{"compound": "Mn5Na3Ge6O20", "space_group": "P-1", "method": "r²SCAN+U", "average volume per atom [A^3/atom]": 12.0}
{"compound": "TcW23N48", "space_group": "C222", "method": "r²SCANh", "mass density [g/cm³]": 5.61, "energy above the lowest-energy combination of other phases [meV per atom]": 217}